Simulation summary

Mn11Pd21 (P4/mmm), at 600 K; r2SCAN; median free path (heat carriers) 7.7 nm; median speed (heat carriers) 2.6 km/s; median lifetime (heat carriers) 2.6 ps
Y2CrS4 (No. 29); r2SCAN; spontaneous polarisation 8.7 μC/cm²; switching barrier upper bound 2.4 meV/atom; polar well depth upper bound 0.7 meV/atom; ideal switching field upper bound 7.8 MV/cm; non-polar reference's energy above the crystal 0.7 meV/atom
ZnP4 (No. 92), holes; HSE06 + spin-orbit coupling; Seebeck coefficient at 600 K (doping 1e+18 per cm³) 766 μV/K; Seebeck coefficient at 600 K (doping 1e+19 per cm³) 567 μV/K; Seebeck coefficient at 600 K (doping 1e+20 per cm³) 368 μV/K; Seebeck coefficient at 600 K (doping 1e+21 per cm³) 168 μV/K
Ni(SeO3)2 (P21/c); r2SCAN+U; highest polar longitudinal frequency 803 cm-1